DFT-HSE06 run on beta-Ga2O3 [C2/m], Na on Ga's site, on the Ga site with 6 O neighbours at a mean 2.00 Å, net spin 1 μB at charge +1 and 0 μB at charge 0 (remark: the carrier changes its orbital on the way; the host also self-traps holes; from an extrapolated curve; such barriers missed their lab check, and real ones can be far lower) finished: hole capture barrier Eb (classical, CCD, initial charge state q = 0) = 0.01 eV
HSE06 on r²SCAN geometries run on amorphous indium-gallium oxide (3:1 In:Ga), O atom (bonded to 3 In and 1 Ga; 3.60 Å from the defect) at an O vacancy holding two H (charge 0; as two H on metals; the missing O was bonded to 3 In and 1 Ga; nearest metals Ga at 2.1 Å, In at 2.2 Å, In at 2.2 Å, In at 2.3 Å and In at 3.6 Å) (remark: such values missed their lab check; a learned potential made the glass) finished: ¹⁷O NMR quadrupolar coupling parameter C_Q = -3.17 MHz
binary-encounter-Bethe (BEB) theory on G0W0 levels//ωB97X-D3(BJ) run on gaseous ZnMe(NCO), name: (isocyanato)(methyl)zinc (remark: not checked against measurements) finished: electron energy at the peak of the ionisation cross section = 90 eV
r²SCAN+rVV10 run on clean Si(001)-2×1, band of the symmetric Si-Cl stretch of Cl bonded to Si (mixed with the motion of the slab's own bonds; Si-Si stretch of Si bonded to three Cl and Si; the lower in wavenumber of 2 such; one mode per cell) at the reacting site after the step SiHCl3(g) → SiCl3* + H* (at the two atoms of one dimer (bare Si and bare Si)), 2.4 nm² cell (remark: the product may have lower forms; less sure, as it couples to atoms that were held) finished: ω_harm = 375 cm-1, ω_harm (D in place of H) = 373 cm-1